Computed values

a-InGaZnO4 model prepared by cooling at 270 K/ps, Zn atom (bonded to 5 O; to 4 O without the defect; 2.72 Å from the defect) at an O vacancy holding two H (charge +2; as one H on metal and a hydroxyl; the missing O was bonded to 2 In, 1 Ga and 1 Zn; nearest metals Ga at 1.7 Å, Zn at 2.2 Å, In at 2.3 Å, In at 2.3 Å and In at 3.7 Å) / HSE06 on r2SCAN geometries (remark: such values missed their lab check; a learned potential made the glass) / C_Q(⁶⁷Zn): 24.1 MHz